crystal, system, theory, remark, result
aqueous cleavage of the Si-N bond of Si(NH2)2F-NHSiH3 (a cluster model of silicon nitride) by acetic acid, "associative pathway, 3 additional explicit waters, etchant concentration 1 mol/L", ωB97M-V/SMD//B3LYP-D4, this method missed its lab check, electronic energy of the sixth intermediate relative to the separated reactants (adduct) -98.6 kJ/mol; electronic energy of the seventh transition state relative to the separated reactants (Si-N breaks) -73.9 kJ/mol; electronic energy ΔE of the product complex referenced to the free reactants -117.5 kJ/mol
"H3PO4-assisted Si(NH2)F2-NHSiH3 + H2O reaction (aqueous Si–N cleavage, silicon nitride cluster model)", "associative pathway, 3 additional explicit waters, etchant concentration 1 mol/L", ωB97M-V/SMD//B3LYP-D4, this method missed its lab check, electronic energy of the sixth intermediate relative to the separated reactants (adduct) -134.3 kJ/mol; electronic energy of the seventh transition state relative to the separated reactants (H transfer) -131.2 kJ/mol; electronic energy of the seventh intermediate relative to the separated reactants (adduct) -138.7 kJ/mol; electronic energy of the eighth transition state relative to the separated reactants (Si-N breaks) -87.2 kJ/mol; electronic energy ΔE of the product complex referenced to the free reactants -143.2 kJ/mol